First-principles data

Q: What does rev-vdW-DF2 give for the bimolecular surface step between Ir(acac)* and O* on Ir(100) that yields Ir* + CH3C(O)2CHC(CH3)O* (acac: acetylacetonate)?
A: The Ir-C distance in the transition state (breaking bond) is 3.20 Å, the C-O distance in the transition state (forming bond) is 2.22 Å, the magnitude of the transition state's imaginary frequency (rigid slab) is 146 cm-1, the net Bader charge on the adsorbate in the transition state is -1.35 e and the zero-point correction to the forward barrier is 0.02 eV.